DFT results

PBEsol+DMFT run on IrCo₅ in P6̄2m, Zn_Co (next to 9 Co and 3 Ir), 1/30 substitution finished: largest screened d-shell local moment in the paramagnetic phase = 0.719 μ_B, largest instantaneous d-shell magnetic moment = 1.623 μ_B
DFT-PBEsol run on Co₅Cu in Pmn2₁ finished: average DOS within approximately ±0.4 eV of the Fermi level = 0.987 states/eV per atom, spin polarisation of the electronic states near the Fermi level = -59.09 %, maximum site-projected spin moment = 1.641 μ_B
optPBE-vdW run on (100)-oriented TiIr₂Ga surface in I4/mmm, 4.1-Å-thick slab (remark: doubtful: it includes the strain energy of another functional's geometry) finished: surface formation energy = 2.2 J/m^2
DFT-r2SCAN run on (110)-oriented Nb₆CP₂ surface in C2/m, 6.3-Å-thick slab finished: average DOS within approximately ±0.2 eV of the Fermi level = 0.623 states/eV per atom
DFT-HSE06 run on Ti₃WGeSi₇ in P2, V_Ti⁰ (next to 10 Si, 2 Ti and 2 W), periodic cell with 36 atoms finished: average DOS within approximately ±0.4 eV of the Fermi level = 0.261 states/eV per atom
DFT-r2SCAN run on Sr₃Cd₂P₄ in C2/m finished: lattice parameter a = 16.07 angstrom, lattice parameter b = 4.366 angstrom, c lattice constant = 6.902 angstrom
rev-vdW-DF2 run on YRh₅SnP₂ in P4/mmm, Si_Sn, 1/4 substitution (remark: doubtful: it includes the strain energy of another functional's geometry) finished: energy of substitution = -0.2 eV
vdW-DF2 run on dihafnium silicide (Hf₂Si) in P6̄2m, (101̄0) surface plane, 18.8-Å-thick slab (remark: doubtful: it includes the strain energy of another functional's geometry) finished: surface formation energy = 1.9 J/m^2